Simulation summary

| Crystal | Space group | Theory | Remark | Enthalpy of mixing ΔH_mix from the C2/m end members Sc5GeSe5 and Sc5GeS5 [meV per atom] |
|---|---|---|---|---|
| Sc5GeSeS4 | C2/m | LDA | doubtful: it includes the strain energy of another functional's geometry | -0.862 |